At the rev-vdW-DF2 level, the band of the N-C stretch of CH2 bonded to C and N (mixed with the N-C stretch of CH3 bonded to N; one mode per cell) at the reacting site before the step O-Hf(NEtMe)(OH)2* + H2O → O-Hf(OH)3* + HNEtMe (earlier: Hf(NEtMe)4 binds at O-H and loses NEtMe as HNEtMe, then H2O replaces the grafted group's NEtMe with OH, releasing HNEtMe (twice)) on Q³ α-cristobalite SiO$_{2}$(101) surface (4.9 SiOH nm⁻²) (1.6 nm² surface cell) (remark: not checked against measurements) shows an out-of-plane IR intensity per cell of 12 km/mol.
At the r2SCAN+rVV10 level, the band of the bend of SiH bonded to three Si (4 modes per cell) beside the reacting site before the step PH3(g) → PH2* + H* (at two bonded surface atoms (bare Si and bare Si)) on Si(110) slab with H atoms on the remaining surface sites (1.3 nm² surface cell) (remark: not checked against measurements) shows an out-of-plane IR intensity per cell of 2.4 km/mol.
According to rev-vdW-DF2, the band of the bend of OH bonded to two Hf (the lower in wavenumber of 2 such; 2 modes per cell) at the reacting site before the step O-H* + MoOCl4 → O-MoOCl3* + HCl on hydroxylated ($\bar{1}$11)-oriented monoclinic HfO$_{2}$ surface with 2.3 × 10¹⁴ terminal and 2.3 × 10¹⁴ bridging OH per cm² (1.3 nm² surface cell) (remark: not checked against measurements; other bonds also changed, which the equation doesn't show) has an out-of-plane IR intensity per cell of 49 km/mol.
According to r2SCAN+rVV10, the band of the antisymmetric Si-N stretch of N bonded to Hf and two Si (one mode per cell) at the reacting site before the step N-HfCl(NH2)2* + NH3 → N-Hf(NH2)3* + HCl (earlier: HfCl4 binds at N-H and loses Cl as HCl, then NH3 replaces the grafted group's Cl with NH2, releasing HCl (twice)) on β-Si$_{3}$N$_{4}$(0001) with 6.0 NH$_{2}$/nm² and 6.0 NH/nm² (1.5 nm² surface cell) (remark: not checked against measurements) has an out-of-plane IR intensity per cell of 63 km/mol.
According to GGA-PBEsol, the band of the O-H stretch of hydrogen-bonded OH bonded to Al and In (one mode per cell) at the reacting site before the step O-AlCl2* + H2O → O-AlCl(OH)* + HCl (earlier: AlCl3 monomer binds at O-H and loses Cl as HCl) on amorphous InGaZnO4 with 6.9 OH per nm² (1.2 nm² cell) (remark: not checked against measurements; one small patch, and a learned potential made the glass) has an out-of-plane IR intensity per cell of 260 km/mol.
At the rev-vdW-DF2 level, the band of the in-plane vibration of H bonded to three Ru (the higher in wavenumber of 2 such; one mode per cell) at the reacting site after the step aniline → NHPh* + H* (aniline dissociates at a bond to H) on pristine Ru(0001) slab (1.0 nm² surface cell) (remark: not checked against measurements; the product may have lower forms) shows an out-of-plane IR intensity per cell of 1.0 km/mol.
According to r2SCAN+rVV10, the band of the twist of CH2 bonded to C and Ru (mixed with the rock of CH2 bonded to C and Ru; the lower in wavenumber of 2 such; one mode per cell) at the reacting site after the step Ru(dmbd)(CO)3 → Ru(dmbd)(CO)2* + CO* (dmbd = 2,3-dimethylbutadiene) on pristine Al(111) slab (1.1 nm² surface cell) (remark: not checked against measurements; the product may have lower forms) has an out-of-plane IR intensity per cell of 0.2 km/mol.
At the r2SCAN+rVV10 level, the band of the bend of CH bonded to two C and Cu (the 5th highest in wavenumber of 8 such; one mode per cell) at the reacting site after the step RuCp2 → Ru(C5H5)* + C5H5* on pristine Cu(111) slab (0.9 nm² surface cell) (remark: not checked against measurements; the product may have lower forms) shows an out-of-plane IR intensity per cell of 0.0 km/mol.
At the rev-vdW-DF2 level, the band of the Ge-H stretch of GeH bonded to three Ge (one mode per cell) at the reacting site after the step SiH4(g) → SiH3* + H* (at the two atoms of one dimer (bare Ge and bare Ge)) on Ge(001)-(2×1) slab with the remaining surface sites passivated by chlorine (2.6 nm² surface cell) (remark: not checked against measurements; the product may have lower forms) shows an out-of-plane IR intensity per cell of 3.7 km/mol.